Simulation summary

At the binary-encounter-Bethe (BEB) theory on G0W0 levels//ωB97X-D3(BJ) level, gaseous GeCl3(NEtMe) (name: trichloro(ethylmethylamino)germane) (remark: this method missed its lab check) shows a peak electron-impact total ionization cross section (TICS) of 24.0 Å².
At the r2SCAN+rVV10 level, the band of the symmetric N-H stretch of NH2 bonded to Si (2 modes per cell) at the reacting site after the step N-H* + HfCl4 → N-HfCl3* + HCl on (10-10) surface of β-Si3N4 bearing 4.5 NH2 and 4.5 NH per square nanometer (1.3 nm² cell) (remark: such values missed their lab check in r2SCAN+rVV10; the product may have lower forms) shows an intensity-weighted centroid of the harmonic frequencies of 3517 1/cm, a band position with Morse anharmonic correction of 3359 1/cm and an ω_harm (D in place of H) of 2543 1/cm.
At the PBEsol level, Mg,Ta-codoped polar orthorhombic HfO2 (Pca2₁) with 6.25% Mg and 12.5% Ta on the cation sites (stress-free, one quasi-random Hf26Ta4Mg2O64 cell, lowest unconstrained path found for polarization reversal in 32 formula units) (remark: not checked against measurements; the saddle is unconfirmed) shows a switching barrier E_b of 53.6 meV per formula unit.
At the HSE06 level, Zn_Al near the a-Al2O3/a-InGa3Zn2O8 interface (2.0 Å into the amorphous Al2O3 from interface 2, at a site bonded to 4 O, Fermi level at the VBM of amorphous InGa3Zn2O8, against hcp Zn and fcc Al) (remark: one site in one model; a hybrid's energy for a metal is a doubtful reference; not checked against measurements) shows a formation energy for a defect charge of 0 of 5.47 eV and a formation energy for a defect charge of -1 of 7.02 eV.
At the r2SCAN level, the recoil ejection of Si(OH) from the surface of amorphous SiO2 with free OH at a surface density of 1.4 groups/nm² (kick along the outward normal to the group Si(OH) as a whole, which has 3 Si-O bonds to the surface and whose Si lies 1.05 Å below the highest atom, 1.45 nm² cell at 0 K) (remark: a learned potential made the glass) shows a mean length of its Si-O bonds to the surface before the kick of 1.65 Å, a length of the group's internal Si-O bond before the kick of 1.62 Å, a length of the group's internal O-H bond before the kick of 0.96 Å, a total Bader charge of the group before recoil of 2.42 e, a QTAIM charge of the kicked Si atom prior to the kick of 3.21 e and an average QTAIM charge of the O atoms directly bonded to it before the impulse of -1.62 e.
At the rev-vdW-DF2 level, the reaction Ru(cod)(CO)3* → Ru(cyclo[CCH2CH2CHCHCH2CH2CH])(CO)3* + H* on Ru(0001) precovered with 1.3 cod per nm² (1.59 nm² cell, cod: 1,5-cyclooctadiene) (remark: this method missed its lab check on clean surfaces' barriers; an adsorbed state may be short-lived; only an estimate, as no saddle converged) shows an E_TS − E_IS, with the adsorbed reactant as initial state of 0.64 eV.
According to ωB97M-V/C-PCM//B3LYP-D4, SiF3-SiF3 as a silicon cluster model, Si-Si bond oxidized by HO2⁻(aq) (3 further explicit waters, etchant at 1 mol/L, multistep oxidation) (remark: this method missed its lab check; the change with temperature is unreliable) has a lg(k/s⁻¹) per bond from Eyring theory at 80 °C and c(etchant) = 1 mol/L of 7.4.
At the RPBE at r2SCAN's lattice level, a defect pair of a Ti substitutional on Mg and a B substitutional on Mg (Ti_Mg–B_Mg) in magnesium oxide (charge +1, C1 symmetry, local vibrational mode: the highest of 4, mainly a stretch of O-B) (remark: its lab check passed, but had no case like this) shows a harmonic vibrational frequency of 1146 1/cm.
According to RPBE on r2SCAN geometries, Al vacancy (v_Al) diffusion in aluminum (space group Fm-3m, cubic) (self-diffusion) (remark: not checked against measurements) has a migration barrier in all three dimensions of 0.61 eV.
At the RPBE level, diffusion of the interstitial H along the coincidence interface of Si-terminated NiSi2(111) with N-terminated TiN(111) (matched at 7:12 surface cells, rotated by 10.9°, TiN strained by -2.8% and -2.8%) (remark: the same calculation in r2SCAN missed its lab check; an idealized interface) shows an E_m along [-101] of 0.78 eV, an E_m along [1-21] of 0.78 eV, a lowest activation energy for migration along the boundary minus that in the bulk of 0.61 eV and a migration barrier in the easiest direction minus the bulk's, plus the segregation energy of -1.01 eV.
According to optB88-vdW//rev-vdW-DF2, the dissociation of SiH4* into SiH3* and H* on the Si-terminated Mo3Si(110) surface precovered with 8.9 Si atoms/nm² (1.35 nm² cell) (remark: the same calculation in rev-vdW-DF2 missed its lab check on clean surfaces' barriers; it binds differently on the clean surface) has a coverage-induced shift of the transition-state energy from its clean-surface value, both relative to the gas phase of 1.31 eV.
At the HSE06 level, Pd on C's site in C (space group Fd-3m) (charge -1, spin 3/2, about Td symmetry, nucleus: C with 4 C at 1.52 to 1.54 Å, 5.06 Å from the atom with the most spin, mean of 12 alike) shows a ¹³C hyperfine A-tensor eigenvalue closest to zero of 1.42 MHz, a ¹³C hyperfine principal value A_2 (intermediate in magnitude) of 1.51 MHz, a largest-magnitude principal component of the carbon-13 HFC tensor of 2.57 MHz and a part of the ¹³C hyperfine constant a_iso due to core-electron spin polarization of -0.26 MHz.